Calculated properties

When the (11-20) surface plane of wurtzite AlSb in P63mc (10.9 Å slab) is calculated with PBE+D2 (remark: doubtful: it includes the strain energy of another functional's geometry), the surface energy is 0.67 J/m2.

When a neutral tin-on-silicon antisite (site 1 of 5) in Ge5Si5Sn2 in P1 (relative to the pure elements, supercell of 36 atoms) is calculated with PET-OMAD-S (machine-learned potential), the formation energy E_f is -0.01 eV.

We ran HSE03 on AlGaN4ScY in P2/m (remark: doubtful: it includes the strain energy of another functional's geometry) and found that its YSc2AlN4–YGa2AlN4 mixing energy (P2/m endmembers as reference) is 54.14 meV/atom.

We ran PW91 on In4Al2PAs5 in Cm (remark: doubtful: it includes the strain energy of another functional's geometry) and found that its formation energy is -0.33 eV/atom.

We ran PBE on the (010) surface plane of AlAs2Bi2Ga3 in Cm (10.8 Å slab) and found that its valence band maximum below the vacuum level is 4.52 eV.

We ran HSE06@PBE on 2H-S2Sn in P-3m1 and found that its computed bandgap energy is 2.06 eV. Experimentally, it has a band gap of 2.22 eV (hexagonal, 300 K).

We ran PET-OMAD-S (machine-learned potential) on a neutral missing arsenic atom in AsNa2PRe2 in P4mm (biaxially strained by +3% in the (001) plane, supercell of 24 atoms, pure-element chemical potentials) and found that its formation energy E_f is 3.34 eV.

We ran PBEsol on Mg substituting for Ag in delafossite AgInO2 in R-3m (1 in 7) and found that its substitution energy E_sub is -2.43 eV.